Crystal, Case, Theory, Remark, H3O displacement along the outward normal at t = 49.96 fs [angstrom], H3O displacement along the outward normal at t = 58.13 fs [angstrom], H3O displacement along the outward normal at t = 67.2 fs [angstrom], H3O displacement along the outward normal at t = 76.55 fs [angstrom]
bare amorphous HfO2 plus 10.0 HBr/nm², "recoil ejection of H3O from the surface, non-covalently held H3O, kicked as one body along the outward normal with 6.074 eV, O depth 1.36 Å from the topmost atom, 1.19 nm² cell, 0 K, one trajectory", r2SCAN molecular dynamics, a learned potential made the glass, 3.54, 4.02, 4.53, 5.02